Simulation summary

With rev-vdW-DF2, we obtain for Zn-for-S substitution in a freestanding 2H-phase MoS$_2$ monolayer (remark: such values missed their lab check) a transition level ε(+1/0) measured from the VBM of 0.28 eV, a transition level ε(+1/0) measured down from the CBM of 1.45 eV, a CTL (+1/0) w.r.t. vacuum of -5.88 eV, a transition level ε(0/−1) measured from the VBM of 1.40 eV, a transition level ε(0/−1) measured down from the CBM of 0.33 eV and a CTL (0/-1) w.r.t. vacuum of -4.76 eV.
Calculations on P on N's site next to interstitial F in wurtzite GaN (space group P63mc) (net spin 0 μB at charge +3 and 1 μB at charge +2, in a metastable form at charge +2) with HSE06 hybrid DFT (remark: it has rearranged away from the named sites; one charge is never the lowest (negative U)) yield a transition level ε(+3/+2) measured from the VBM of 2.38 eV and a transition level ε(+3/+2) measured down from the CBM of 0.84 eV.
With HISS, we obtain for a substitutional cobalt impurity in cubic diamond (C) (spin state with total moment 1 μB for defect charge 0 and 2 μB for defect charge -1) (remark: this method missed its lab check) a transition level ε(0/−1) measured from the VBM of 3.50 eV and a transition level ε(0/−1) measured down from the CBM of 2.52 eV.
With DD-RSH-CAM, we obtain for sodium at the magnesium position in Zn$_3$MgSe$_4$ (space group No. 215) (alloy with an ordered atomic arrangement) (remark: not converged with the cell's size; a lower state may be missing; a charge may not be stable; this method missed its lab check) a transition level ε(+1/0) measured from the VBM of 0.54 eV, a transition level ε(+1/0) measured down from the CBM of 2.83 eV, a transition level ε(0/−1) measured from the VBM of 0.56 eV and a transition level ε(0/−1) measured down from the CBM of 2.81 eV.